DFT results

HSE06 gives Ba2Rh in P42/mnm, tetragonal (remark: doubtful: it includes the strain energy of another functional's geometry) a formation energy of -0.23 eV/atom. AM05 predicts that GaAl3SbPAs2 in Amm2, orthorhombic has a formation energy of -0.32 eV/atom. HSE06 gives Zn2Cu2Sn3SiP8 in C2 (remark: doubtful: it includes the strain energy of another functional's geometry) a formation energy of -0.11 eV/atom. PBEsol predicts that BaScSn in P4/nmm, tetragonal has a formation energy of -0.62 eV/atom. r2SCAN+SOC predicts that Ag2CdSiS3Te in Cm, monoclinic (remark: doubtful: it includes the strain energy of another functional's geometry) has a formation energy of -0.47 eV/atom. r2SCAN gives Y2Te3 in Fddd, orthorhombic a formation energy of -1.71 eV/atom. MS1 gives TaTi3V4Si4 in I4mm, tetragonal (remark: doubtful: it includes the strain energy of another functional's geometry) a formation energy of -0.62 eV/atom. BLYP+D3 gives Al5P4Sb in I-4, tetragonal (remark: doubtful: it includes the strain energy of another functional's geometry) a formation energy of -0.78 eV/atom. LDA predicts that Ga2Al5P4Sb3 in R3m, rhombohedral has a formation energy of -0.29 eV/atom. HSE06 gives Hf3Au5 in P4/mmm, tetragonal (remark: doubtful: it includes the strain energy of another functional's geometry) a formation energy of -0.54 eV/atom. WC predicts that LaB2C6 in P6/mmm has a formation energy of -0.22 eV/atom. PET-OMat-S (machine-learned potential) predicts that Ag2Cu3Al5 in Cm has a formation energy of -0.12 eV/atom. rVV10 predicts that WSnS4 in Cm, monoclinic has a formation energy of -0.42 eV/atom. r2SCAN predicts that Zr2CoNiSb2 in I-42d, tetragonal has a formation energy of -0.73 eV/atom. PBEsol predicts that BaSr3Rh4Co4Sn8 in I4mm has a formation energy of -0.42 eV/atom. PET-OMat-S (machine-learned potential) gives SnWMoS6 in Cm, monoclinic (remark: doubtful: it includes the strain energy of another functional's geometry) a formation energy of -0.45 eV/atom. vdW-DF3-opt2 predicts that Ca2PdAl3 in P63/mmc, hexagonal (remark: doubtful: it includes the strain energy of another functional's geometry) has a formation energy of -0.60 eV/atom. PBEsol predicts that CaSb in P63/mmc, hexagonal has a formation energy of -0.93 eV/atom. r2SCAN predicts that ZnSiO3 in R3m, rhombohedral has a formation energy of -2.18 eV/atom. As measured, ZnSiO3 (phase not stated) has a formation enthalpy of -1260 kJ/mol (298 K). r2SCAN predicts that Ni5Ga4Al in P4/mmm, tetragonal has a formation energy of -0.43 eV/atom. HSE06 predicts that NaAlSe2 in C2/m, monoclinic has a formation energy of -1.18 eV/atom. r2SCAN+D3(BJ) predicts that HfTiZr2Se2Te6 in P1, triclinic has a formation energy of -1.10 eV/atom. PET-MAD-S 1.6 (machine-learned potential) gives Pb3SSeTe in P21/m a formation energy of -0.58 eV/atom. OFR2 predicts that Mg7In2 in P-31m, trigonal (remark: doubtful: it includes the strain energy of another functional's geometry) has a formation energy of -0.04 eV/atom.